Simulation summary

PBE run on MnCoPdNi (Pmmm, no. 47), -3% biaxial strain in the (100) plane, other dimensions held (remark: doubtful) finished: DOS spin polarization near E_F = -25.63 %, elastic strain energy = 29.17 meV atom⁻¹